Calculations on Se on a lattice site (SeSi) in silicon (charge +1, spin 1/2, about Td symmetry, nucleus: Se with 4 Si at 2.51 to 2.54 Å, part of the defect, 2.51 Å from the atom with the most spin) with HSE (remark: the isotropic part lacks core polarization; in a test radical the isotropic part was over 25% off the all-electron value) yield a principal ⁷⁷Se hyperfine value (smallest in size) of 1806 MHz, a principal ⁷⁷Se hyperfine value (middle in size) of 1806 MHz and a principal ⁷⁷Se hyperfine value (largest in size) of 1806 MHz.

With HSE, we obtain for Se on O's site in α-quartz SiO2 [P3221] (charge -1, spin 1/2, about C1 symmetry, nucleus: Se with 2 Si at 2.15 to 2.43 Å, part of the defect, 2.43 Å from the atom with the most spin) (remark: this charge is never the stable one; the isotropic part lacks core polarization; in a test radical the isotropic part was over 25% off the all-electron value) a principal ⁷⁷Se hyperfine value (smallest in size) of 88.5 MHz, a principal ⁷⁷Se hyperfine value (middle in size) of 94.2 MHz and a principal ⁷⁷Se hyperfine value (largest in size) of 467 MHz.